SnPaI6 (C2/m) was studied in r2SCAN+rVV10, where its average Bader volume per Pa atom equals 22.5 Å3, its average Bader volume per Sn atom equals 24.7 Å3 and its average Bader volume per I atom equals 50.1 Å3.

Within r2SCAN + SOC, TlSb(AsO4)2 (P-3) is found to have a valence-band spin splitting of 0.00 meV, a valence-band spin-splitting constant of 0.00 eV Å, a SOC-induced conduction-band spin splitting of 0.00 meV and a k-linear conduction-band spin-splitting coefficient of 0.00 eV Å.

Within DFT-r2SCAN, Ba4YSn3O12 (Im-3m) is found to have an average Bader volume per Ba atom of 22.7 Å3, an average Bader volume per Y atom of 11.5 Å3, an average Bader volume per Sn atom of 9.7 Å3 and an average Bader volume per O atom of 13.9 Å3.

Sc4CaO6 (Cmcm) was studied in DFT-r2SCAN, where its calcium electric field gradient (Vzz) equals 3.57 ×10²¹ V/m², its asymmetry parameter of the electric field gradient at Ca equals 0.27, its Ca quadrupolar coupling magnitude equals 3.52 MHz and its highest Ca NQR frequency equals 0.750 MHz.